Computed values

With PBE, we obtain for Mo substituting for Sb in Sb2AsPO10 [C2] (1 in 4) a substitutional energy of -1.90 eV.
Calculations on a Zn atom occupying a Tl lattice site (Zn_Tl) in rhombohedral Li4La2TlIn intermetallic [R-3m, No. 166] (sublattice concentration 1/4) with PBE yield a substitutional energy of 1.13 eV.
Calculations on an Al atom occupying a Ga lattice site (Al_Ga) in trigonal CuGaSe2 (copper gallium diselenide) [P3m1, No. 156] (sublattice concentration 1/9) with PW91 (remark: doubtful: it includes the strain energy of another functional's geometry) yield a substitutional energy of -0.62 eV.
With PBE, we obtain for Ga substituting for Ge (next to 3 Ag and 6 Y) in YAgGe [P31m] (1 in 9) (remark: doubtful: it includes the strain energy of another functional's geometry) a substitutional energy of 0.57 eV.
With PET-OMAD-S (machine-learned potential), we obtain for a Mg atom occupying a Cu lattice site (Mg_Cu) (site 1 of 2) in tetragonal ordered CuIn0.5Ga0.5Se2 [I-4, No. 82] (sublattice concentration 1/8) a substitutional energy of -1.33 eV.
Calculations on a P atom occupying a S lattice site (P_S) (next to 3 Ta) in trigonal MoTaS2Se2 [P3m1, No. 156] (sublattice concentration 1/8) with PBE+D3(BJ) yield a substitutional energy of 1.99 eV.
With r2SCAN, we obtain for a Sb atom occupying a Pb lattice site (Sb_Pb) in cubic Ba2PbHfO6 (barium lead hafnium oxide) [Fm-3m, No. 225] (sublattice concentration 1/4) a substitutional energy of -1.11 eV.
With PET-OMat-S (machine-learned potential), we obtain for a Sb atom occupying a Te lattice site (Sb_Te) (site 4 of 8) in monoclinic ordered W0.5Mo0.5Te2 [Pm, No. 6] (sublattice concentration 1/16) (remark: doubtful: it includes the strain energy of another functional's geometry) a substitutional energy of 0.96 eV.